Computed values

r²SCAN+D3(BJ)-ATM run on Cu8Al (No. 139) finished: average DOS within approximately ±0.2 eV of the Fermi level = 0.311 states/eV per atom
r²SCAN run on PbHg3Se4 (No. 121) finished: directionally averaged hole effective mass (harmonic mean) = 0.913 m₀, frequency of the highest optical mode at Γ in the computed cell = 162.0 cm⁻¹
MGGAC run on InAl3AsSb3 (No. 6), Si-for-Sb substitution (next to 2 Al and 2 In), 1 in 12 finished: computed widest DOS gap near the Fermi level EF = 1.159 eV, computed energy gap between occupied and unoccupied states = 0.000 eV
rVV10 run on Zr2TiSe6 (No. 162), atomically thin sheet, 2 layers finished: energy of cleavage = 0.43 J m⁻²
GGA-PBEsol run on MnFe3 (P4/mmm), (110) surface, 5.9 Å film (remark: doubtful) finished: work function Φ = 4.95 eV
HISS run on Y3RhNi(010) surface (No. 11), 3.9 Å film finished: average DOS within approximately ±0.2 eV of the Fermi level = 0.549 states/eV per atom
HSE06@PBE run on CdSe, (10-10)-oriented film, about 11 Å thick finished: computed band gap = 1.94 eV
vdW-DF-cx run on Pd6Zn2B, (111)-oriented film, about 9 Å thick (on the ordered crystal's own axes), with Pt for the outermost Pd (remark: doubtful) finished: average DOS within approximately ±0.2 eV of the Fermi level = 0.465 states/eV per atom
r²SCAN run on Sc5In2Al (No. 69) finished: cell length a = 6.265 angstrom, b-axis lattice constant = 6.266 angstrom, lattice parameter c = 18.05 angstrom
HSE run on Sr2ZnSb2 (No. 36) finished: computed band gap = 0.94 eV
GGA-PBEsol run on La3InSn3 (No. 12) (remark: without LO-TO splitting) finished: highest phonon wavenumber at q = 0 (without LO–TO splitting) = 149 cm⁻¹
GGA-PBEsol run on Ta4Au(010) surface (No. 69), 9.0 Å film finished: work function Φ = 4.80 eV
SG4 run on V6Ga2C (I4/mmm), (101) surface, 17.6 Å film (remark: doubtful: it includes the strain energy of another functional's geometry) finished: surface energy per unit area = 2.63 J m⁻²
DFT-LDA run on BaSrSbI (No. 160) finished: formation enthalpy = -1.65 eV atom⁻¹
MS1 run on Rh3Si(101) surface (No. 140), 4.3 Å film finished: work function Φ = 4.85 eV
GGA-PBEsol run on Ta2W3Mo2 (No. 12), neutral antisite Mo on the Ta sublattice, 28-atom cell, from the pure elements finished: formation energy E_f = 0.25 eV
vdW-DF-cx run on CsAg3F6 (No. 1), Cd-for-Ag substitution (site 1 of 3), 1 in 9 (remark: doubtful) finished: total spin moment per cell = 0.000 μ_B, maximum local spin moment = 0.000 μ_B
MACE-MPA-0 (machine-learned potential) run on LuH2O2Cl (No. 11), neutral Cl monovacancy, 24-atom cell, from the pure elements finished: formation energy E_f = 2.58 eV
PBEsol+DMFT run on Cr3Si-type V3Ni finished: maximum dynamically screened moment of a d shell in the paramagnetic state = 0.303 μ_B, largest instantaneous d-electron local moment = 1.905 μ_B, quasiparticle mass renormalisation = 1.377
HSE06+D3 run on ZrTeSe4 (No. 12), atomically thin sheet, 1 layer finished: computed band gap = 1.45 eV
r²SCAN run on BaYPd2Ga2 (No. 164) finished: average DOS within approximately ±0.2 eV of the Fermi level = 0.736 states/eV per atom
r²SCAN run on GeSiCSn (Pmm2), (100) surface, 16.2 Å film finished: surface energy per unit area = 0.62 J m⁻²
r²SCAN+D4 run on Cd2OS (No. 156), neutral Cd monovacancy (next to 3 O and 1 S), 36-atom cell, from the pure elements finished: formation energy E_f = 4.05 eV
MACE-MPA-0 (machine-learned potential) run on Sr3AuSn3 (No. 2), neutral Sr monovacancy (7-fold site), 28-atom cell, from the pure elements finished: formation energy E_f = 2.33 eV